We ran HSE06-D3(BJ) on the band of the rock of CH3 bonded to Si (mixed with the antisymmetric Si-C stretch of CH3 bonded to Si; the 3rd highest in wavenumber of 3 such; 2 modes per cell) at the reacting site before the step O-SiMe3* + SiCl4 → O-SiCl3* + SiMe3Cl (earlier: SiMe3(NMe2) binds at O-H and loses NMe2 as HNMe2) on alpha-cristobalite SiO2 (101) surface carrying 4.9 × 10¹⁴ single silanols/cm² (slab model with a cell area of 1.6 nm²) (remark: such values missed their lab check in r2SCAN+rVV10; less sure, as it couples to atoms that were held) and found that its harmonic wavenumber (intensity-weighted mean) is 674 cm-1.